{"formula": "K2ZrTaN6", "sg": "Fm-3m, no. 225", "xc": "DFT (r2SCAN)", "volume per atom [A^3/atom]": 15}
{"formula": "Ag2CdSnS2Se2", "sg": "P1, no. 1", "xc": "PET-MAD-S 1.6 (machine-learned potential)", "volume per atom [A^3/atom]": 27}
{"formula": "Nb6FeSb2", "sg": "P-62m, no. 189", "case": "on the lattice of Nb6FeBi2", "xc": "DFT (r2SCAN)", "D(E) averaged from about 0.2 eV below to about 0.2 eV above EF [states/eV per atom]": 0.679}
{"formula": "YB6", "sg": "Pm-3m", "case": "+2% biaxial strain in the (110) plane, other dimensions held", "xc": "vdW-DF-cx", "D(E) averaged from about 0.2 eV below to about 0.2 eV above EF [states/eV per atom]": 0.128}
{"formula": "ZrSHCl", "sg": "R3m", "xc": "rev-vdW-DF2", "G_Hill [GPa]": 30.11, "aggregate Young's modulus Y (VRH) [GPa]": 75.17, "C11 [GPa]": 183.5, "C12 [GPa]": 51.55, "C13 [GPa]": 9.87}
{"formula": "Cu3Co5", "sg": "Pmm2, no. 25", "xc": "MACE-MPA-0 (machine-learned potential)", "ΔEf [eV per atom]": 0.1}
{"formula": "Li2TaNbO6", "sg": "Imm2, no. 44", "xc": "hybrid DFT (HSE06)", "volumetric mass density [g/cm³]": 5.184, "average distance from each atom to its closest neighbor [Å]": 1.883, "a-axis length [Å]": 5.498, "unit-cell parameter b [Å]": 7.723, "c-axis lattice parameter [Å]": 5.789, "mean Li-site bond distance (CN = 12) [Å]": 2.732}
{"formula": "Sn5Ge3O8", "sg": "P4mm", "case": "-0.75% biaxial strain in the (001) plane", "xc": "DFT (LDA)", "remark": "doubtful: the gap is so narrow that the bands may be crossed or inverted", "calculated direct band gap [eV]": 0.729}
{"formula": "KLiPb2S3", "sg": "Cm, no. 8", "xc": "HSE12s+SOC", "calculated band gap [eV]": 1.8}
{"formula": "alpha-Sr2VO4", "xc": "DFT-PBEsol", "D(E) averaged from about 0.2 eV below to about 0.2 eV above EF [states/eV per atom]": 0.333, "spin polarization around the Fermi energy [%]": 83.35, "maximum local spin moment [μ_B]": 0.708}
{"formula": "Zr2V3Mo2", "sg": "R-3m, no. 166", "xc": "MACE-MPA-0 (machine-learned potential)", "remark": "doubtful: it relaxed to a cell whose proportions differ from the given one's by over 8%", "G_Hill [GPa]": 29.30, "aggregate Young's modulus Y (VRH) [GPa]": 82.79, "C11 [GPa]": 216.2, "C12 [GPa]": 160.7, "C13 [GPa]": 127.3, "C33 [GPa]": 180.5}
{"formula": "BaPdC2O6", "sg": "R-3m", "xc": "DFT (r2SCAN)", "volumetric mass density [g/cm³]": 4.665, "average distance from each atom to its closest neighbor [Å]": 1.543, "a-axis length [Å]": 5.044, "c-axis lattice parameter [Å]": 17.63, "mean Pd-site bond distance (CN = 6) [Å]": 2.183}